Compound & Space group & expt. & Functional & Remark & Result \\
\hline
tetragonal SrY$_{2}$Cl$_{8}$ & No. 123 & - & r²SCAN & - & mass density 3.062 g/cm3; average distance from each atom to its closest neighbor 2.830 Å; unit-cell edge length a 6.573 Å; cell parameter along the c axis 6.891 Å; avg. NN distance at the Cl site (8 neighbors) 3.117 Å \\
tetragonal SrZrSb & No. 139 & - & r²SCAN & - & mass density 5.588 g/cm3; average distance from each atom to its closest neighbor 3.160 Å; unit-cell edge length a 4.490 Å; cell parameter along the c axis 17.73 Å; avg. NN distance at the Zr site (8 neighbors) 3.129 Å \\
triclinic C$_{7}$H$_{7}$IO$_{4}$ & No. 2 & - & HSE06+D3 & - & mass density 2.122 g/cm3; average distance from each atom to its closest neighbor 1.164 Å; unit-cell edge length a 4.080 Å; unit-cell parameter b 8.351 Å; cell parameter along the c axis 13.15 Å; average distance from the I site to its first coordination shell 2.081 Å \\
rhombohedral FeCr$_{2}$SnO$_{6}$ & No. 146 & - & r²SCAN & - & mass density 5.875 g/cm3; average distance from each atom to its closest neighbor 1.996 Å; unit-cell edge length a 5.146 Å; cell parameter along the c axis 13.85 Å; avg. NN distance at the Fe site (6 neighbors) 2.116 Å \\
hexagonal NbRh$_{2}$ & No. 194 & - & r²SCAN & - & mass density 10.70 g/cm3; average distance from each atom to its closest neighbor 2.627 Å; unit-cell edge length a 5.095 Å; cell parameter along the c axis 8.250 Å; avg. NN distance at the Rh site (6 neighbors) 2.549 Å \\
hexagonal K$_{2}$AgAuS$_{2}$ & No. 187 & - & r²SCAN & - & mass density 4.989 g/cm3; average distance from each atom to its closest neighbor 2.792 Å; unit-cell edge length a 4.324 Å; cell parameter along the c axis 9.191 Å; avg. NN distance at the S site (3 neighbors) 2.496 Å \\
AuCo5Sn6 & P-3m1 & - & r²SCAN & - & mass density 9.262 g/cm3; average distance from each atom to its closest neighbor 2.521 Å; unit-cell edge length a 4.093 Å; cell parameter along the c axis 14.88 Å; avg. NN distance at the Co site (8 neighbors) 2.588 Å \\
tetragonal Ti$_{2}$Ir$_{2}$Zn & No. 127 & - & r²SCAN & - & mass density 11.47 g/cm3; average distance from each atom to its closest neighbor 2.614 Å; unit-cell edge length a 7.335 Å; cell parameter along the c axis 2.936 Å; avg. NN distance at the Ti site (6 neighbors) 2.610 Å \\
cubic Cs$_{4}$MoS$_{4}$ & No. 215 & - & GGA-PBEsol & - & mass density 3.881 g/cm3; average distance from each atom to its closest neighbor 2.822 Å; unit-cell edge length a 6.864 Å; avg. NN distance at the Cs site (7 neighbors) 3.555 Å \\
rhombohedral K$_{5}$AgAs$_{2}$ & No. 166 & - & GGA-PBEsol & - & mass density 2.970 g/cm3; average distance from each atom to its closest neighbor 3.071 Å; unit-cell edge length a 5.678 Å; cell parameter along the c axis 27.23 Å; average distance from the K site to its first coordination shell 3.643 Å \\
tetragonal Fe$_{3}$Pt$_{12}$Al & No. 123 & - & GGA-PBEsol & not the ground state & mass density 18.26 g/cm3; average distance from each atom to its closest neighbor 2.723 Å; unit-cell edge length a 3.865 Å; cell parameter along the c axis 15.43 Å; avg. NN distance at the Fe site (12 neighbors) 2.729 Å \\
tetragonal potassium oxide (K$_{2}$O) & No. 136 & K2O (cubic, Fm-3m): density 2.32 g/cm³ (293 K, listed as specific gravity) & r²SCAN & - & mass density 2.027 g/cm3; average distance from each atom to its closest neighbor 2.654 Å; unit-cell edge length a 6.052 Å; cell parameter along the c axis 4.214 Å; avg. NN distance at the K site (3 neighbors) 2.658 Å \\